Q: What does r2SCAN-D4//ωB97X-D3(BJ) give for the gas-phase SiH2Cl2 oxidative addition to Ir(Me-amd)(CO) (product Ir(Me-amd)(SiH2Cl)Cl(CO)) (Me-amd: N,N'-dimethylacetamidinate) (remark: the same calculation in ωB97M-V missed its lab check on transition metals' reaction enthalpies)?
A: The molar reaction enthalpy ΔrH at T = 298 K is -217.2 kJ/mol.

Task: estimate the ωB97M-V//ωB97X-D3(BJ) result for the gas-phase reaction ReF6 + N2H4 → Re(NH2NH)F5 + HF (remark: this method missed its lab check on transition metals' reaction enthalpies; spin-contaminated; strong spin-orbit coupling is left out).
Answer: molar reaction enthalpy ΔrH at T = 298 K -91.5 kJ/mol, reaction Gibbs energy ΔrG at 100 °C and 1 bar -91.1 kJ/mol, reaction Gibbs energy ΔrG at 200 °C and 1 bar -91.3 kJ/mol, reaction Gibbs energy ΔrG at 300 °C and 1 bar -91.8 kJ/mol and reaction Gibbs energy ΔrG at 400 °C and 1 bar -92.5 kJ/mol